Relaxed structures from a DFT study of these cases:
- an N vacancy with added H near the interface of Si3N4 on the polar faces of Al0.25Ga0.75N
- an N vacancy near the interface of Si3N4 on the polar faces of Al0.25Ga0.75N

They can include metastable forms and reference structures, such as a clean host or a free molecule. Learned potentials proposed many of the starting structures, and made any amorphous part.

A periodic cell (Al20Ga55H22N145Si50, charge -1, net moment 1 μB), relaxed in r2SCAN:
292
Lattice="11.4786 0 0 -0.4415 11.4701 0 -0.3003 -0.2072 23.7841" pbc="T T T"
H 7.291 10.296 0.013
N 10.195 1.188 0.47
N 0.038 6.622 0.536
N 9.17 4.399 0.674
N 6.987 1.963 0.769
N 3.826 2.704 0.83
N 0.747 3.512 0.832
N 6.087 5.016 0.765
N 2.122 8.887 0.84
N 10.56 9.668 0.818
N 4.3 11.067 0.772
N 1.632 0.402 0.935
N 3.097 5.796 0.931
N 8.301 7.36 0.913
N 5.241 8.031 0.903
N 7.47 10.408 1
Ga 8.737 2.483 1.238
Ga 10.137 7.846 1.335
Al 9.249 10.954 1.319
Ga 6.537 0.261 1.421
Ga 3.354 0.881 1.435
Al 0.403 1.666 1.351
Ga 5.686 3.172 1.39
Ga 10.949 4.863 1.397
Ga 7.832 5.561 1.444
Al 4.757 6.26 1.447
Ga 1.787 7.037 1.377
Al 0.836 10.175 1.416
Ga 2.576 4.089 1.454
Ga 6.984 8.619 1.542
Ga 3.9 9.318 1.496
N 8.789 2.492 3.239
N 9.226 10.914 3.235
N 0.357 1.738 3.264
N 5.659 3.298 3.342
N 10.965 4.833 3.305
N 10.099 7.825 3.289
N 0.856 10.059 3.324
N 6.529 0.182 3.366
N 3.487 0.935 3.377
N 2.574 4.043 3.397
N 7.822 5.528 3.361
N 4.818 6.316 3.364
N 1.73 7.097 3.37
N 6.946 8.593 3.445
N 3.897 9.302 3.42
Ga 1.681 0.427 3.926
Ga 10.097 1.22 3.942
Ga 6.996 1.991 3.928
Ga 9.203 4.264 3.942
Al 3.037 5.815 3.931
Ga 10.544 9.624 3.949
Ga 3.898 2.736 3.984
Ga 0.802 3.502 3.966
Al 6.079 5.037 3.962
Ga -0.041 6.597 4.005
Ga 8.33 7.325 3.983
Al 5.22 8.062 4.025
Al 2.135 8.84 4.002
Ga 7.454 10.407 3.986
Ga 4.343 11.126 4.035
N 6.088 5.015 5.833
N 2.991 5.829 5.848
N 1.69 0.436 5.892
N 10.099 1.197 5.889
N 6.987 1.929 5.89
N 3.888 2.729 5.919
N 0.775 3.524 5.915
N 9.262 4.267 5.877
N 8.332 7.326 5.907
N 5.204 8.111 5.903
N 2.167 8.835 5.899
N 10.531 9.614 5.899
N 7.423 10.416 5.937
N -0.041 6.546 5.951
N 4.368 11.109 5.98
Al 6.55 0.183 6.536
Ga 8.762 2.472 6.506
Ga 5.666 3.233 6.525
Ga 2.568 4.035 6.526
Al 10.982 4.785 6.522
Ga 7.866 5.518 6.475
Ga 4.773 6.3 6.52
Al 1.714 7.081 6.503
Al 3.899 9.344 6.532
Ga 3.451 0.943 6.565
Ga 0.383 1.718 6.563
Ga 10.08 7.841 6.596
Ga 6.998 8.593 6.568
Ga 0.828 10.12 6.565
Ga 9.212 10.888 6.561
N 6.539 0.184 8.431
N 8.761 2.455 8.438
N 10.998 4.778 8.41
N 7.8 5.436 8.361
N 1.724 7.088 8.387
N 3.93 9.312 8.417
N 3.421 0.983 8.521
N 0.42 1.686 8.528
N 5.615 3.239 8.472
N 2.612 3.994 8.482
N 4.825 6.296 8.47
N 10.052 7.873 8.544
N 6.982 8.558 8.516
N 0.848 10.176 8.532
N 9.219 10.888 8.506
Ga 9.2 4.27 9.005
Al 6.093 4.987 9.03
Ga -0.05 6.598 9.047
Ga 10.089 1.211 9.117
Ga 6.98 1.973 9.085
Al 3.893 2.739 9.103
Ga 0.84 3.508 9.134
Ga 3.022 5.806 9.098
Al 5.232 8.067 9.052
Ga 2.161 8.846 9.127
Ga 7.434 10.37 9.103
Ga 4.313 11.118 9.069
Al 1.721 0.444 9.177
Ga 10.558 9.666 9.222
Ga 8.274 7.169 9.285
N 9.221 4.281 10.918
N 6.104 4.972 10.914
N 5.163 8.098 10.928
N 3.905 2.77 11.001
N 2.988 5.842 11.043
N 0.044 6.651 10.961
N 7.412 10.47 11.048
N 4.259 11.062 11.01
N 1.72 0.497 11.102
N 10.074 1.303 11.055
N 7.034 1.993 11.053
N 0.826 3.505 11.129
N 2.185 8.824 11.096
N 10.652 9.858 11.236
Ga 7.894 5.764 11.339
H 8.648 8.338 11.333
Ga 10.966 4.886 11.497
Ga 4.818 6.267 11.548
Ga 6.46 0.193 11.587
Al 8.784 2.586 11.56
Ga 5.676 3.245 11.62
Ga 10.217 7.992 11.635
Ga 6.972 8.607 11.555
Al 3.924 9.286 11.621
Ga 3.496 0.995 11.708
Al 0.354 1.722 11.651
Al 1.712 7.076 11.691
Ga 9.135 11.031 11.749
Ga 2.608 4.065 11.774
Ga 0.989 10.171 11.88
H 0.23 1.533 13.232
H 3.791 1.161 13.302
N 8.13 5.863 13.321
N 6.079 0.006 13.418
N 8.92 2.972 13.366
N 10.807 5.228 13.426
N 5.021 6.119 13.457
N 10.052 7.88 13.535
N 6.974 8.334 13.471
N 1.423 7.164 13.565
N 4.063 8.709 13.575
N 5.568 3.154 13.723
N 2.951 4.285 13.658
N 9.007 0.024 13.801
H -0.014 4.553 13.843
Si 9.136 4.621 13.839
N 1.595 9.859 13.834
H 6.544 3.394 13.936
Si 8.423 7.469 13.953
Si 5.495 7.63 14.043
H 4.277 9.643 13.963
Si -0.189 6.855 14.12
Si 4.557 4.667 14.205
H 0.429 2.675 14.275
Si 2.394 8.366 14.326
H 9.308 11.003 14.349
Si 5.569 1.347 14.421
Si 8.81 1.75 14.546
Si 6.945 11.197 14.477
N 0.538 3.408 14.992
N 7.233 1.401 15.132
Si 2.164 3.907 15.113
Si 0.886 10.626 15.112
N 1.508 0.829 15.38
N 9.18 4.388 15.525
N 10.658 10.673 15.531
N 3.358 2.745 15.71
N 8.464 7.858 15.694
N 4.641 0.466 15.77
N 10.066 1.87 15.758
N 5.681 7.661 15.761
N 6.583 10.19 15.789
N 4.705 4.841 15.944
N -0.375 6.797 15.873
Si 10.577 3.5 15.981
N 2.8 8.058 16.022
Si -0.125 0.839 16.127
Si 3.011 1.185 16.143
H 9.025 5.177 16.137
N 1.944 5.253 16.254
Si 7.035 8.594 16.278
Si 9.803 7.593 16.733
Si 4.533 3.349 16.833
Si 4.367 7.938 16.756
N 1.274 10.044 16.758
Si 5.259 10.872 16.771
H 6.408 2.061 16.909
Si 0.491 5.754 17.002
Si 3.441 5.398 17.052
Si -0.381 10.221 17.148
N 11.032 4.221 17.443
Si 2.499 9.177 17.448
N 4.239 9.586 17.395
N 5.692 2.369 17.576
H 6.798 6.056 17.684
N 2.59 1.355 17.794
N 10.295 8.927 17.786
N -0.166 0.338 17.856
N 9.388 6.45 17.934
N 6.852 0.128 18.03
N 4.051 6.704 17.955
N 7.083 8.771 17.999
N 3.493 4.008 18.057
H 2.023 0.622 18.193
N 0.598 6.744 18.445
H 8.741 2.135 18.474
Si 7.918 6.001 18.635
Si 7.367 10.362 18.727
Si 2.664 2.738 18.791
Si 10.042 3.889 18.889
Si 5.917 1.282 19.003
N 9.618 2.21 18.985
N 8.338 4.435 19.182
Si 10.556 6.513 19.218
N 2.099 8.85 19.188
Si 10.347 0.692 19.274
N 8.971 10.673 19.361
Si 10.105 9.298 19.489
Si 6.495 8.129 19.562
Si 4.265 6.282 19.673
N 4.974 -0.053 19.808
N 1.28 3.029 19.812
Si 1.597 7.269 19.793
N 10.912 4.974 19.921
N 3.788 2.313 19.994
N 5.415 4.909 20.022
N 2.556 5.861 20.13
N 7.491 6.865 20.095
N 4.889 7.928 20.123
N 6.387 2.485 20.225
N 9.895 7.773 20.168
N 6.632 9.758 20.166
Si 7.099 4.054 20.287
N 2.134 0.319 20.363
N -0.035 9.89 20.45
Si 1.71 10.064 20.432
Si 1.107 4.653 20.461
Si 3.767 0.747 20.649
Si 4.884 3.375 20.611
Si 4.776 9.741 20.65
Si 1.118 1.598 20.901
N 10.978 0.938 20.993
H -0.396 10.705 20.962
Si 8.688 7.375 21.317
N 0.698 7.369 21.418
H 0.154 8.231 21.375
N 3.132 9.877 21.525
Si 7.253 10.095 21.765
N 8.359 0.283 22.011
N 7.343 4.322 22.029
N 0.761 4.826 22.176
N 9.54 6.029 22.212
N 8.199 8.748 22.17
N 4.065 0.938 22.329
N 4.503 3.646 22.27
N 5.525 10.148 22.255
H 7.559 0.823 22.364
Si 9.801 1.252 22.373
N 1.661 2.295 22.388
N 10.101 3.032 22.376
H 5.468 6.138 22.397
Si -0.169 6.241 22.501
Si 8.952 4.402 22.685
Si 5.76 4.747 22.797
Si 4.043 10.823 22.808
Si 3.416 2.409 22.894
Si 0.363 3.346 22.894
H 1.896 8.66 23.603
H 10.208 9.44 23.578
H 7.945 7.309 23.686
H 4.97 7.885 23.666

A periodic cell (Al20Ga55H22N145Si50), relaxed in r2SCAN:
292
Lattice="11.4786 0 0 -0.4415 11.4701 0 -0.3003 -0.2072 23.7841" pbc="T T T"
H 7.29 10.321 0.016
N 10.208 1.209 0.473
N 0.056 6.638 0.534
N 9.185 4.416 0.677
N 7.003 1.988 0.788
N 3.846 2.723 0.833
N 0.762 3.531 0.834
N 6.105 5.033 0.767
N 2.144 8.906 0.833
N 10.576 9.69 0.815
N 4.319 11.085 0.775
N 1.65 0.427 0.938
N 3.121 5.812 0.945
N 8.318 7.378 0.917
N 5.262 8.047 0.912
N 7.482 10.428 1.001
Ga 8.754 2.509 1.247
Al 0.417 1.687 1.35
Ga 10.155 7.865 1.328
Al 9.262 10.977 1.311
Ga 6.552 0.283 1.425
Ga 3.374 0.901 1.434
Ga 5.702 3.198 1.404
Ga 10.961 4.879 1.397
Ga 7.849 5.58 1.447
Ga 1.808 7.056 1.366
Al 0.857 10.197 1.403
Ga 2.592 4.105 1.454
Al 4.782 6.275 1.456
Ga 7.004 8.639 1.545
Ga 3.92 9.336 1.496
N 9.239 10.95 3.229
N 0.371 1.763 3.266
N 8.804 2.531 3.258
N 10.973 4.851 3.309
N 10.12 7.851 3.288
N 0.882 10.085 3.312
N 6.546 0.212 3.374
N 3.509 0.963 3.379
N 5.679 3.334 3.365
N 2.589 4.064 3.401
N 7.841 5.558 3.369
N 4.846 6.336 3.381
N 1.755 7.12 3.363
N 3.92 9.324 3.422
N 6.967 8.62 3.452
Ga 1.699 0.455 3.912
Ga 10.11 1.254 3.942
Ga 7.014 2.02 3.935
Al 3.061 5.836 3.921
Ga 10.565 9.664 3.916
Ga 3.917 2.763 3.986
Ga 0.816 3.527 3.963
Ga 9.21 4.303 3.968
Al 6.112 5.067 3.993
Ga -0.013 6.614 3.981
Ga 8.35 7.35 3.982
Al 5.241 8.085 4.027
Al 2.156 8.864 3.989
Ga 7.471 10.436 3.979
Ga 4.361 11.151 4.032
N 3.021 5.849 5.846
N 1.709 0.474 5.882
N 10.106 1.244 5.896
N 7.003 1.961 5.906
N 3.911 2.761 5.927
N 0.784 3.553 5.918
N 9.254 4.324 5.925
N 6.144 5.057 5.886
N -0.005 6.558 5.926
N 8.364 7.372 5.916
N 5.227 8.135 5.912
N 2.186 8.86 5.889
N 10.557 9.675 5.861
N 7.438 10.451 5.937
N 4.386 11.136 5.983
Al 6.564 0.215 6.535
Ga 8.771 2.517 6.522
Ga 5.686 3.265 6.535
Ga 2.58 4.058 6.519
Al 10.993 4.812 6.526
Ga 4.793 6.323 6.527
Al 1.742 7.102 6.481
Ga 10.148 7.89 6.503
Al 3.916 9.371 6.521
Ga 0.853 10.157 6.537
Ga 9.229 10.927 6.54
Ga 3.469 0.971 6.556
Ga 0.397 1.747 6.556
Ga 7.898 5.604 6.569
Ga 7.019 8.634 6.552
N 6.55 0.213 8.44
N 10.99 4.799 8.423
N 1.758 7.101 8.367
N 10.203 7.951 8.411
N 3.946 9.33 8.408
N 3.436 1.003 8.515
N 0.424 1.709 8.527
N 8.758 2.526 8.468
N 5.639 3.284 8.488
N 2.613 4.009 8.481
N 7.849 5.641 8.535
N 4.838 6.312 8.486
N 7 8.605 8.519
N 0.881 10.213 8.505
N 9.227 10.928 8.492
Ga 9.192 4.343 9.05
Ga -0.006 6.613 9.007
Al 5.239 8.085 9.03
Ga 10.091 1.25 9.107
Ga 6.982 1.998 9.094
Al 3.897 2.756 9.095
Ga 0.839 3.526 9.133
Al 6.109 5.031 9.071
Ga 3.028 5.815 9.086
Ga 2.17 8.865 9.099
Ga 7.448 10.411 9.087
Ga 4.317 11.135 9.061
Al 1.731 0.467 9.165
Ga 8.483 7.462 9.228
Ga 10.599 9.722 9.176
N -0.022 6.644 10.925
N 5.15 8.08 10.912
N 3.836 2.724 10.994
N 9.128 4.343 10.98
N 5.983 4.868 10.953
N 2.929 5.835 11.032
N 4.252 11.04 11.004
N 1.673 0.458 11.09
N 10.048 1.302 11.052
N 7.022 1.949 11.07
N 0.777 3.502 11.13
N 2.159 8.811 11.068
N 7.433 10.371 11.053
H 7.308 6.914 11.15
N 10.587 9.798 11.198
Ga 9.991 7.925 11.424
Ga 10.931 4.893 11.515
Ga 6.455 0.138 11.592
Al 0.335 1.708 11.649
Al 8.764 2.571 11.582
Ga 5.588 3.13 11.638
Ga 4.737 6.248 11.55
Ga 6.904 8.583 11.561
Al 3.891 9.269 11.605
Ga 3.446 0.945 11.714
Ga 7.655 5.445 11.685
Al 1.644 7.079 11.659
Ga 2.569 4.052 11.775
Ga 9.142 11.014 11.752
Ga 0.93 10.12 11.866
H 0.215 1.509 13.228
H 3.719 1.101 13.29
N 6.088 -0.009 13.424
N 8.93 2.944 13.388
N 10.778 5.207 13.442
N 5.008 6.095 13.443
N 9.953 7.808 13.384
N 6.972 8.275 13.426
N 8.053 5.757 13.521
N 1.378 7.159 13.531
N 2.943 4.271 13.647
N 4.048 8.682 13.551
N 5.554 3.113 13.726
N 9.02 -0.005 13.801
N 1.576 9.834 13.812
H 6.533 3.359 13.92
H -0.021 4.55 13.859
Si 9.15 4.561 13.939
H 4.254 9.614 13.949
Si 8.392 7.421 13.976
Si 5.475 7.606 14.032
Si -0.242 6.861 14.061
Si 4.545 4.643 14.204
H 0.435 2.655 14.28
Si 2.37 8.34 14.31
Si 5.593 1.327 14.448
H 9.32 10.97 14.35
Si 6.957 11.181 14.482
Si 8.833 1.717 14.566
N 0.543 3.393 14.991
N 7.253 1.379 15.14
Si 2.165 3.898 15.111
Si 0.897 10.608 15.104
N 1.522 0.81 15.372
N 10.67 10.648 15.526
N 9.199 4.319 15.605
N 3.361 2.74 15.705
N 5.689 7.655 15.74
N 8.468 7.874 15.683
N 4.651 0.461 15.77
N 10.091 1.837 15.766
N -0.397 6.814 15.83
N 6.586 10.175 15.783
N 4.704 4.835 15.934
Si 10.616 3.458 16.023
N 2.803 8.045 15.999
Si -0.103 0.809 16.13
Si 3.017 1.18 16.142
H 9.046 5.117 16.208
N 1.946 5.26 16.231
Si 7.036 8.59 16.285
Si 9.801 7.597 16.729
Si 4.369 7.928 16.737
N 1.286 10.027 16.746
Si 4.534 3.347 16.833
Si 5.266 10.863 16.775
H 6.422 2.071 16.918
Si 3.437 5.396 17.043
Si 0.494 5.771 16.976
Si -0.365 10.202 17.147
Si 2.508 9.165 17.446
N 4.245 9.572 17.378
N 11.076 4.221 17.456
N 5.695 2.37 17.574
H 6.81 6.048 17.685
N 2.594 1.354 17.791
N 10.294 8.923 17.783
N -0.145 0.319 17.856
N 9.396 6.442 17.922
N 4.055 6.702 17.941
N 6.853 0.123 18.024
N 3.488 4.009 18.047
N 7.088 8.767 17.999
H 2.039 0.617 18.198
N 0.605 6.76 18.419
H 8.751 2.146 18.503
Si 7.93 5.996 18.638
Si 7.374 10.363 18.728
Si 2.669 2.737 18.791
Si 10.068 3.894 18.898
Si 5.919 1.282 19.003
N 9.65 2.213 18.973
N 8.359 4.434 19.188
Si 10.569 6.52 19.206
N 2.11 8.853 19.184
Si 10.365 0.69 19.273
N 8.979 10.677 19.356
Si 10.11 9.301 19.488
Si 6.504 8.127 19.566
Si 4.274 6.281 19.666
N 4.981 -0.055 19.806
N 1.293 3.031 19.819
Si 1.604 7.272 19.78
N 10.934 4.989 19.92
N 3.809 2.312 19.981
N 5.426 4.909 20.011
N 2.562 5.864 20.116
N 7.503 6.865 20.094
N 4.895 7.927 20.116
N 6.403 2.484 20.223
N 9.902 7.774 20.159
N 6.643 9.757 20.166
Si 7.115 4.052 20.289
N 2.145 0.324 20.365
N -0.026 9.894 20.442
Si 1.721 10.068 20.431
Si 1.126 4.66 20.461
Si 3.777 0.749 20.65
Si 4.898 3.378 20.608
Si 4.785 9.741 20.653
Si 1.13 1.602 20.908
N 10.99 0.94 20.995
H -0.386 10.707 20.959
Si 8.701 7.377 21.316
N 0.708 7.375 21.404
H 0.166 8.238 21.363
N 3.143 9.882 21.526
Si 7.266 10.098 21.766
N 8.373 0.287 22.013
N 7.355 4.327 22.029
N 0.78 4.836 22.176
N 9.554 6.036 22.212
N 8.214 8.751 22.168
N 4.079 0.947 22.329
N 4.518 3.654 22.267
N 5.537 10.151 22.256
H 7.569 0.83 22.352
Si 9.812 1.263 22.373
N 1.675 2.303 22.393
N 10.116 3.043 22.375
H 5.481 6.146 22.393
Si -0.155 6.25 22.495
Si 8.965 4.411 22.685
Si 5.774 4.756 22.798
Si 4.058 10.833 22.809
Si 3.433 2.42 22.897
Si 0.379 3.358 22.895
H 1.924 8.68 23.596
H 10.221 9.46 23.575
H 7.959 7.327 23.689
H 4.991 7.896 23.675

A periodic cell (Al20Ga55H22N145Si50, charge +1, net moment 1 μB), relaxed in r2SCAN:
292
Lattice="11.4786 0 0 -0.4415 11.4701 0 -0.3003 -0.2072 23.7841" pbc="T T T"
H 7.275 10.31 0.023
N 10.195 1.2 0.476
N 0.041 6.631 0.543
N 9.174 4.408 0.683
N 6.989 1.979 0.788
N 3.83 2.715 0.835
N 0.749 3.522 0.839
N 6.088 5.027 0.77
N 2.123 8.898 0.843
N 10.56 9.679 0.823
N 4.303 11.078 0.777
N 8.302 7.37 0.923
N 5.243 8.042 0.914
N 1.633 0.415 0.95
N 3.099 5.806 0.955
N 7.467 10.42 1.009
Ga 8.742 2.496 1.236
Ga 10.138 7.856 1.33
Al 9.248 10.967 1.312
Ga 6.534 0.275 1.42
Ga 3.358 0.893 1.433
Al 0.402 1.679 1.352
Ga 5.685 3.188 1.393
Ga 10.951 4.873 1.398
Ga 7.834 5.57 1.445
Al 4.762 6.269 1.449
Ga 1.788 7.049 1.374
Al 0.836 10.186 1.412
Ga 2.576 4.096 1.454
Ga 6.986 8.631 1.545
Ga 3.9 9.33 1.494
N 9.225 10.933 3.237
N 0.355 1.755 3.271
N 8.788 2.512 3.251
N 10.962 4.846 3.314
N 10.097 7.84 3.298
N 0.855 10.073 3.327
N 6.525 0.201 3.372
N 3.488 0.951 3.382
N 5.657 3.318 3.355
N 2.572 4.055 3.405
N 7.822 5.545 3.374
N 4.821 6.329 3.376
N 1.729 7.112 3.377
N 3.894 9.318 3.423
N 6.946 8.61 3.459
Ga 1.68 0.444 3.911
Ga 10.095 1.24 3.936
Ga 6.994 2.011 3.919
Ga 9.201 4.281 3.942
Al 3.037 5.828 3.918
Ga 10.544 9.645 3.93
Ga 3.897 2.751 3.979
Ga 0.801 3.517 3.961
Al 6.08 5.053 3.967
Ga -0.037 6.609 3.991
Ga 8.329 7.339 3.975
Al 5.212 8.077 4.013
Al 2.133 8.855 3.996
Ga 7.454 10.432 3.966
Ga 4.341 11.141 4.029
N 1.687 0.457 5.891
N 10.095 1.223 5.894
N 6.984 1.952 5.897
N 3.885 2.747 5.925
N 0.769 3.545 5.921
N 9.25 4.293 5.9
N 6.094 5.036 5.857
N 2.991 5.845 5.852
N 8.328 7.351 5.928
N 5.19 8.128 5.902
N 2.161 8.852 5.903
N 10.531 9.641 5.894
N 7.421 10.449 5.93
N -0.041 6.561 5.954
N 4.366 11.126 5.986
Al 6.542 0.211 6.523
Ga 8.757 2.491 6.501
Ga 5.659 3.247 6.519
Ga 2.564 4.05 6.515
Al 10.979 4.801 6.52
Ga 7.862 5.536 6.469
Ga 4.764 6.317 6.512
Al 1.715 7.097 6.492
Ga 10.105 7.869 6.537
Ga 6.971 8.642 6.495
Al 3.888 9.366 6.523
Ga 0.829 10.145 6.548
Ga 9.212 10.915 6.539
Ga 3.447 0.96 6.554
Ga 0.383 1.738 6.552
N 6.537 0.209 8.432
N 8.752 2.496 8.449
N 10.984 4.798 8.423
N 7.807 5.524 8.421
N 1.711 7.103 8.387
N 3.924 9.326 8.418
N 3.419 0.995 8.52
N 0.417 1.704 8.529
N 5.619 3.268 8.479
N 2.605 4.01 8.482
N 4.819 6.316 8.48
N 10.065 7.903 8.524
N 6.95 8.618 8.48
N 0.839 10.189 8.528
N 9.216 10.917 8.496
Ga 8.279 7.317 8.929
Ga 9.199 4.296 9.011
Al 6.074 5.01 9.035
Ga -0.046 6.606 9.039
Al 5.214 8.086 9.032
Ga 10.09 1.241 9.104
Ga 6.974 1.995 9.082
Al 3.885 2.751 9.094
Ga 0.838 3.521 9.129
Ga 3.007 5.816 9.086
Ga 2.151 8.863 9.114
Ga 7.438 10.423 9.074
Ga 4.307 11.136 9.06
Al 1.718 0.458 9.167
Ga 10.557 9.711 9.21
H 7.886 6.944 10.7
N 9.183 4.326 10.938
N 6.057 4.951 10.931
N 5.25 8.091 10.924
N 10.073 1.322 11.046
N 3.878 2.763 10.995
N 2.952 5.857 11.036
N -0.044 6.687 10.961
N 7.457 10.446 11.038
N 4.272 11.053 11.004
N 1.704 0.485 11.094
N 7.036 1.988 11.058
N 0.805 3.523 11.129
N 2.195 8.82 11.084
N 10.62 9.858 11.231
Ga 10.96 4.899 11.525
Ga 6.461 0.189 11.592
Al 8.786 2.58 11.572
Ga 5.631 3.192 11.639
Ga 7.764 5.478 11.583
Ga 4.767 6.271 11.559
Ga 10.153 8.042 11.648
Ga 6.968 8.699 11.599
Al 3.94 9.276 11.61
Ga 3.481 0.978 11.711
Al 0.357 1.729 11.651
Al 1.668 7.092 11.681
Ga 2.592 4.069 11.785
Ga 9.156 11.068 11.784
Ga 0.998 10.165 11.891
H 0.226 1.516 13.226
H 3.758 1.128 13.29
N 6.106 0.001 13.42
N 8.944 2.961 13.374
N 10.812 5.215 13.448
N 8.117 5.798 13.426
N 5.028 6.096 13.446
N 6.999 8.261 13.418
N 1.41 7.165 13.549
N 10.026 7.848 13.52
N 4.076 8.692 13.55
N 5.571 3.135 13.719
N 2.952 4.282 13.655
N 9.034 0.011 13.802
N 1.601 9.849 13.82
H 6.546 3.377 13.932
H 0.001 4.543 13.867
Si 9.174 4.579 13.915
Si 8.426 7.434 13.994
Si 5.491 7.605 14.04
H 4.288 9.622 13.951
Si -0.185 6.845 14.13
Si 4.555 4.649 14.214
H 0.445 2.657 14.293
Si 2.398 8.355 14.322
Si 5.593 1.336 14.445
H 9.336 10.993 14.361
Si 6.969 11.201 14.491
Si 8.84 1.741 14.564
N 0.55 3.401 14.996
N 7.261 1.398 15.135
Si 2.174 3.902 15.123
Si 0.902 10.615 15.112
N 1.526 0.817 15.374
N 10.674 10.656 15.526
N 9.202 4.345 15.582
N 3.376 2.742 15.702
N 5.699 7.661 15.742
N 8.467 7.85 15.702
N 4.66 0.462 15.766
N 10.095 1.85 15.763
N 6.601 10.178 15.78
N 4.715 4.838 15.94
N -0.375 6.793 15.871
Si 10.614 3.471 16.023
N 2.816 8.05 16.002
Si -0.101 0.817 16.137
Si 3.024 1.183 16.144
H 9.039 5.129 16.201
N 1.954 5.257 16.246
Si 7.045 8.591 16.299
Si 4.379 7.931 16.747
N 1.288 10.024 16.747
Si 4.544 3.348 16.84
Si 9.81 7.586 16.751
Si 5.275 10.866 16.78
H 6.432 2.072 16.928
Si 0.505 5.752 17.013
Si 3.448 5.397 17.054
Si -0.365 10.204 17.15
N 4.252 9.576 17.381
N 11.069 4.215 17.465
Si 2.513 9.169 17.455
N 5.7 2.368 17.58
H 6.814 6.047 17.691
N 2.597 1.357 17.789
N 10.299 8.92 17.788
N -0.147 0.321 17.857
N 9.4 6.436 17.939
N 4.065 6.704 17.948
N 6.856 0.122 18.028
N 7.088 8.768 18.007
N 3.496 4.007 18.051
H 2.044 0.618 18.198
N 0.608 6.75 18.443
H 8.739 2.141 18.519
Si 7.929 5.993 18.649
Si 7.375 10.363 18.737
Si 2.673 2.736 18.795
Si 10.061 3.887 18.911
Si 5.917 1.28 19.012
N 9.644 2.207 18.978
N 8.356 4.43 19.196
Si 10.569 6.513 19.227
N 2.111 8.851 19.188
Si 10.362 0.687 19.278
N 8.981 10.673 19.358
Si 10.111 9.297 19.496
Si 6.504 8.126 19.575
Si 4.278 6.28 19.677
N 4.981 -0.061 19.81
N 1.298 3.03 19.823
Si 1.608 7.271 19.797
N 10.931 4.979 19.932
N 3.814 2.305 19.98
N 5.426 4.906 20.02
N 2.568 5.863 20.127
N 7.501 6.863 20.102
N 4.895 7.926 20.124
N 6.403 2.48 20.232
N 9.901 7.772 20.17
N 6.642 9.756 20.174
Si 7.112 4.048 20.297
N 2.143 0.322 20.363
N -0.025 9.891 20.446
Si 1.72 10.067 20.434
Si 1.127 4.655 20.471
Si 4.896 3.373 20.614
Si 3.776 0.744 20.652
Si 4.783 9.738 20.659
Si 1.127 1.598 20.909
N 10.988 0.937 20.997
H -0.387 10.702 20.965
Si 8.697 7.376 21.325
N 0.707 7.371 21.417
H 0.165 8.235 21.375
N 3.139 9.879 21.529
Si 7.262 10.095 21.774
N 8.367 0.285 22.013
N 7.348 4.325 22.037
N 0.776 4.831 22.186
N 9.548 6.032 22.218
N 8.208 8.748 22.18
H 7.56 0.833 22.336
N 4.072 0.943 22.332
N 4.508 3.65 22.271
N 5.532 10.149 22.263
Si 9.806 1.258 22.372
N 1.667 2.297 22.397
N 10.107 3.038 22.38
H 5.471 6.146 22.398
Si -0.161 6.244 22.502
Si 8.958 4.407 22.69
Si 5.764 4.755 22.798
Si 4.05 10.828 22.81
Si 3.422 2.414 22.897
Si 0.369 3.351 22.898
H 1.898 8.671 23.605
H 10.206 9.448 23.583
H 7.944 7.321 23.696
H 4.975 7.895 23.677
